Computed values

We ran r2SCAN+SOC on LiAgZrSe3 (space group P21/m) and found that its valence-band spin splitting is 0.00 meV, its spin-splitting parameter α of the valence band is 0.00 eV Å, its conduction-band spin splitting is 0.00 meV and its conduction band spin splitting parameter αc is 0.00 eV Å.